hexagonal Pd$_{2}$Si (space group P-62m, no. 189), C diffusing interstitially, highest-energy TS for 3D migration, C coordination: 2 Si + 3 Pd
functional: DFT-r2SCAN
lowest of the three local vibrational mode energies of C (host atoms fixed): 61 meV
second-lowest of the three local vibrational mode energies of C (host atoms fixed): 62 meV
highest vibrational mode energy ħω of C (host atoms fixed): 75 meV